Computed values

gas-phase reaction WO(NH2)2F2 + NH3 → WO(NH2)3F + HF by ωB97X-D3(BJ) → W-F distance (reacting bond in the first reactant) 1.96 Å, W-F Mayer bond order (reacting bond in the first reactant) 0.77, Hirshfeld charge on the W in the first reactant 0.84 e, H-N distance (reacting bond in the second reactant) 1.01 Å, H-N Mayer bond order (reacting bond in the second reactant) 1.00
vapor-phase conversion of WH2(O)F2 and SiH4 into WH3(O)F and SiH3F by exchange of ligands by ωB97X-D3(BJ) → W-F distance (reacting bond in the first reactant) 1.87 Å, W-F Mayer bond order (reacting bond in the first reactant) 0.96, Hirshfeld charge on the W in the first reactant 0.80 e, Si-H distance (reacting bond in the second reactant) 1.48 Å, Si-H Mayer bond order (reacting bond in the second reactant) 0.96, Hirshfeld charge on the Si in the second reactant 0.29 e
gas-phase reaction WF3I3 + HI → WF2I4 + HF by ωB97X-D3(BJ) → W-F distance (reacting bond in the first reactant) 1.84 Å, W-F Mayer bond order (reacting bond in the first reactant) 1.09, Hirshfeld charge on the W in the first reactant 0.61 e, H-I distance (reacting bond in the second reactant) 1.61 Å, H-I Mayer bond order (reacting bond in the second reactant) 0.99
an intermediate of the gas-phase insertion WF6 + SiHCl → W(SiHClF)F5, singlet, with both the old and the new bonds, off the path by ωB97X-D3(BJ) → W-F distance (bond that the reaction breaks) 2.18 Å, W-F Mayer bond order (bond that the reaction breaks) 0.37, W-Si distance (bond that the reaction forms) 3.05 Å, W-Si Mayer bond order (bond that the reaction forms) 0.24, Si-F distance (bond that the reaction forms) 1.76 Å, Si-F Mayer bond order (bond that the reaction forms) 0.70
the product complex of the gas-phase ligand exchange WOF4 + SiH2I2 → WOF3I + SiH2FI, singlet by ωB97X-D3(BJ) → W-F distance (bond that the reaction breaks) 2.47 Å, W-F Mayer bond order (bond that the reaction breaks) 0.12, Si-I distance (bond that the reaction breaks) 3.59 Å, Si-I Mayer bond order (bond that the reaction breaks) 0.05, W-I distance (bond that the reaction forms) 2.65 Å, W-I Mayer bond order (bond that the reaction forms) 1.04